Simulation summary

formula, case, functional, remark, result
Rh(111)/double-layer graphene coincidence interface containing Co, "1 solute atom/0.81 nm², supercell matching 13:16 surface cells, rotation θ = 13.9°, ε(graphene) = -1.6%, -1.6%", r2SCAN+rVV10, "the same calculation in r2SCAN missed its lab check; an idealized interface, with no sites tried inside the graphene; the host has moments that may be an artifact", "Rice-Wang work-of-separation change ΔW_sep per segregated atom ending up on the exposed graphene (positive if strengthening) 4.17 eV; ΔW_sep per area, solute on the graphene fracture surface 0.83 J/m^2"
magnesium substituted for titanium at the (113) twin boundary in C54-structured TiSi2, "one solute atom per 0.72 nm², Miller indices for the setting with short a, intermediate b and long c", PBEsol, not checked against measurements; the fracture surfaces are metastable, "Rice-Wang change in work of separation per solute atom, solute left in its as-cleaved position (negative if embrittling) -0.87 eV"
P occupying Si sites at the coincidence-lattice interface of tetragonal MoSi2(110) against N-terminated TiN(111), "0.71 nm² of interface per solute atom, surface cell ratio 4:9, relative rotation 0.1°, residual TiN strain 0.9% / 0.6%", RPBE, "the same calculation in r2SCAN missed its lab check; an idealized interface, with no sites tried inside the TiN; the fracture surfaces are metastable", "ΔW_sep per solute atom (Rice-Wang), solute on the MoSi2 fracture surface, negative for embrittlement -0.96 eV"
Fe at the Mo(110)/TiN(111) coincidence interface with Ti-terminated TiN, "0.98 nm² of interface per solute atom, surface cell ratio 14:13, relative rotation 0.8°, residual TiN strain 0.2% / -2.7%", RPBE, "the same calculation in r2SCAN missed its lab check; an idealized interface, with no sites tried inside the TiN", "ΔW_sep per solute atom (Rice-Wang), solute on the TiN fracture surface, negative for embrittlement 0.33 eV"
Rh segregated at the Σ3 (111)[1-10] symmetric tilt grain boundary in fcc Cu, one solute per 0.66 nm² of boundary area, r2SCAN, only its sign was checked against measurements, "change in ideal work of separation per segregant atom, Rice-Wang thermodynamic model, segregant at its most favourable site on either fracture surface (negative if embrittling) 0.07 eV; change in work of separation per unit area (solute at its most stable site on either fracture surface) 0.02 J/m^2"
Cu substituting for Co at the coincidence interface of B20 CoSi(001) with Ta-terminated WC-type TaN(0001), "1.54 nm² of interface per solute atom, surface cell ratio 8:21, relative rotation 0°, residual TaN strain -0.5% / -1.5%", r2SCAN, "this method missed its lab check; an idealized interface, with no sites tried inside the TaN; r2SCAN probably overstates its magnetism; the host has moments that may be an artifact; the interface was relaxed in a higher electronic state; the conductor would break within itself first", "ΔW_sep per solute atom (Rice-Wang), solute on the TaN fracture surface, negative for embrittlement 0.62 eV; change in ideal work of separation per unit area on solute segregation, solute remaining on the TaN surface 0.06 J/m^2"
Bi at the coincidence interface of Cu(111) with N-terminated wurtzite AlN(000-1), "one solute atom per 0.72 nm², matched at 13:9 surface cells, rotated by 13.9°, AlN strained by -2.2% and -2.2%", RPBE, "the same calculation in r2SCAN missed its lab check; an idealized interface, with no sites tried inside the AlN; the cell's two interfaces act on each other across the thin layer; may depend strongly on the coverage; the fracture surfaces are metastable; the conductor would break within itself first", "Rice-Wang change in work of separation per solute atom, solute on the Cu fracture surface (negative if embrittling) -1.50 eV"
Co-for-Si substitution at the (114)[1-10] symmetric tilt grain boundary in WSi2 with the C11b structure, one solute per 0.82 nm² of boundary area, PBEsol, not checked against measurements; the fracture surfaces are metastable, "Rice-Wang change in work of separation per solute atom, solute left in its as-cleaved position (negative if embrittling) 1.97 eV"
Si substituting for Ti at the Σ5 (210)[001] symmetric tilt boundary in rocksalt TiN, one solute per 0.80 nm² of boundary area, RPBE, not checked against measurements, "change in ideal work of separation per segregant atom, Rice-Wang thermodynamic model, segregant at its most favourable site on either fracture surface (negative if embrittling) -0.67 eV"
Ge at the Σ7 (321)[-111] symmetric tilt grain boundary in bcc Mo, one solute per 0.93 nm² of boundary area, RPBE, only its sign in r2SCAN was checked against measurements, "change in ideal work of separation per segregant atom, Rice-Wang thermodynamic model, segregant at its most favourable site on either fracture surface (negative if embrittling) -1.15 eV"
Ge at the Σ5 (210)[001] symmetric tilt grain boundary in fcc Rh, one solute atom per 0.81 nm², RPBE, only its sign in r2SCAN was checked against measurements, "change in ideal work of separation per segregant atom, Rice-Wang thermodynamic model, segregant at its most favourable site on either fracture surface (negative if embrittling) -0.70 eV"
magnesium impurity at the CSL Σ9 (221)[1-10] symmetric tilt boundary in fcc iridium, one solute per 0.89 nm² of boundary area, PBEsol, only its sign in r2SCAN was checked against measurements, "change in ideal work of separation per segregant atom, Rice-Wang thermodynamic model, segregant at its most favourable site on either fracture surface (negative if embrittling) -1.26 eV"
interstitial N at the metastable form of the coincidence interface of Al-terminated θ-CuAl2(001) with Ta-terminated WC-type TaN(0001), "one solute atom per 1.08 nm², matched at 3:15 surface cells, rotated by 15°, TaN strained by 0.1% and -3.7%", RPBE, "the same calculation in r2SCAN missed its lab check; an idealized interface, with no sites tried inside the TaN; the clean interface may be only metastable; it's nearly two separate defects in one place; may depend strongly on the coverage; the conductor would break within itself first; the fracture surfaces are metastable", "ΔW_sep per solute atom (Rice-Wang), solute on the CuAl2 fracture surface, negative for embrittlement 0.46 eV"
Ni impurity in the Σ7 (0001) twist GB of hcp Ru, one solute per 1.33 nm² of boundary area, RPBE, only its sign in r2SCAN was checked against measurements, "change in ideal work of separation per segregant atom, Rice-Wang thermodynamic model, segregant at its most favourable site on either fracture surface (negative if embrittling) -0.05 eV"
W-for-Si substitution at the (114)[1-10] symmetric tilt grain boundary in MoSi2 with the C11b structure, one solute per 0.81 nm² of boundary area, RPBE, not checked against measurements; the fracture surfaces are metastable, "Rice-Wang change in work of separation per solute atom, solute left in its as-cleaved position (negative if embrittling) 1.35 eV"
Ga segregated to the coincidence interface between Mo(110) and body-centered cubic Ta(110), "solute coverage 1 atom per 0.63 nm², 9:8 coincidence cell, 19.5° rotation, Ta strained 1.1% and 1.1%", RPBE, "the same calculation in r2SCAN missed its lab check; an idealized interface, with no sites tried inside the Ta; an atom of the conductor has entered the other material", "Rice-Wang change in work of separation per solute atom, solute on the Mo fracture surface (negative if embrittling) -1.30 eV"